{"compound": "Ti2CdC MAX phase", "method": "r2SCAN", "states at the Fermi level [per eV per atom]": 0.46}
{"compound": "Cu3Au2Ge", "space_group": "No. 65", "method": "r2SCAN", "states at the Fermi level [per eV per atom]": 0.28}
{"compound": "BaSrSb2As2", "space_group": "No. 6", "method": "r²SCAN+rVV10", "states at the Fermi level [per eV per atom]": 0.29}
{"compound": "NiPt2Cu", "space_group": "No. 166", "method": "r2SCAN", "states at the Fermi level [per eV per atom]": 0.69}
{"compound": "Ba8RhPd3", "space_group": "No. 21", "method": "r2SCAN", "states at the Fermi level [per eV per atom]": 0.59}
{"compound": "Ba7Al4Bi9", "space_group": "Pmmn", "method": "r²SCAN+rVV10", "states at the Fermi level [per eV per atom]": 0.029}
{"compound": "tricopper silicide", "space_group": "No. 63", "method": "r2SCAN", "states at the Fermi level [per eV per atom]": 0.25}
{"compound": "Mg3InGa2", "space_group": "No. 123", "method": "r2SCAN", "states at the Fermi level [per eV per atom]": 0.34}
{"compound": "Ti5Co", "space_group": "Cmcm", "method": "r2SCAN", "states at the Fermi level [per eV per atom]": 1.09}
{"compound": "GaHfSe", "space_group": "No. 129", "method": "r2SCAN", "states at the Fermi level [per eV per atom]": 0.41}
{"compound": "Ti3ZnAl2", "space_group": "No. 123", "method": "r2SCAN", "states at the Fermi level [per eV per atom]": 0.49}
{"compound": "Y6MgAl5", "space_group": "Cmmm", "method": "r2SCAN", "states at the Fermi level [per eV per atom]": 0.36}
{"compound": "NaMn3I8", "space_group": "No. 166", "method": "r²SCAN+U+rVV10", "states at the Fermi level [per eV per atom]": 0.70}
{"compound": "Ni(NO3)3", "space_group": "No. 46", "method": "r²SCAN+U", "states at the Fermi level [per eV per atom]": 0.13}
{"compound": "Mg2Pd2In", "space_group": "No. 166", "method": "r2SCAN", "states at the Fermi level [per eV per atom]": 0.34}
{"compound": "Ca5YS6", "space_group": "No. 12", "method": "r2SCAN", "states at the Fermi level [per eV per atom]": 0.20}
{"compound": "LiNb2Po4OCl10", "space_group": "P1", "method": "r²SCAN+rVV10", "states at the Fermi level [per eV per atom]": 0.33}
{"compound": "Ag13Al3", "space_group": "No. 38", "method": "r2SCAN", "states at the Fermi level [per eV per atom]": 0.29}
{"compound": "Sc4Ni3Pt2", "space_group": "No. 12", "method": "r2SCAN", "states at the Fermi level [per eV per atom]": 0.61}
{"compound": "Ca3Ni2In2", "space_group": "No. 57", "method": "r2SCAN", "states at the Fermi level [per eV per atom]": 0.58}
{"compound": "Ta2MoRh", "space_group": "No. 123", "method": "r2SCAN", "states at the Fermi level [per eV per atom]": 0.64}
{"compound": "LaPtGe3", "space_group": "No. 107", "method": "r2SCAN", "states at the Fermi level [per eV per atom]": 0.25}
{"compound": "MgNiCuZn", "space_group": "F-43m", "method": "r2SCAN", "states at the Fermi level [per eV per atom]": 0.39}
{"compound": "MnFePtAl", "space_group": "No. 216", "method": "r2SCAN", "states at the Fermi level [per eV per atom]": 0.38}